Calculated properties

Compound & Space group & System & Theory & Remark & Result \\
\hline
rhombohedral ordered CdSe0.2Te0.8 (11-20) & R3m & 9.1 Å film & PET-OMat-S+D3(BJ) (machine-learned potential) & - & surface energy γ 0.4 J/m^2 \\
rhombohedral ordered Sc0.5Al0.5N (11-20) & R-3m & 7.6 Å film & PBEsol & - & surface energy γ 2.9 J/m^2 \\
monoclinic Sn2Pt2S3Se5 & Pm & two-dimensional (2D) nanosheet, 1 layer & rev-vdW-DF2 & doubtful: it includes the strain energy of another functional's geometry & ΔE_f -0.3 eV/atom \\
ZrHfTiGeO8 & Pm & - & r2SCAN & - & mean separation ⟨d⟩ between titanium and its 5 closest neighbors 1.911 angstrom; mean separation ⟨d⟩ between hafnium and its 5 closest neighbors 2.005 angstrom \\
tetragonal Ga2AlAs3 (100) & I-4m2 & 8.1 Å film & LAK & - & ionization potential (IP) 5.4 eV \\
orthorhombic ordered W0.5Mo0.5Te2 & Pmmn & two-dimensional (2D) nanosheet, 2 layers & HSE06@PBE & - & electron affinity χ 3.4 eV \\
hexagonal ordered Ta0.5Nb0.5P & P-6m2 & - & MACE-MPA-0 (machine-learned potential) & - & volume 15 Å³/atom \\
monoclinic BiSbTe3 & C2/m & - & PBE+D3(BJ) & - & volume 33 Å³/atom \\
rhombohedral niobium disulfide (NbS2) & R-3m & - & PBE+D3(BJ) & - & volume 19 Å³/atom \\
SnMgTiTe4 & - & two-dimensional (2D) nanosheet & r2SCAN & - & DOS within ~0.4 eV of E_F 0.444 states/eV per atom; spin polarisation near the Fermi level 51.04 %; maximum local spin moment 0.572 μ_B \\
orthorhombic Nb4TaC4N & Amm2 & - & r2SCAN & doubtful: it includes the strain energy of another functional's geometry & ΔH_mix relative to Nb4TaN5 (Amm2) and Nb4TaC5 (Amm2) -9.605 meV per atom \\
rhombohedral MnZn4Se5 (11-20) & R3m & 4.1 Å film & AM05 & - & ionization potential (IP) 5.3 eV \\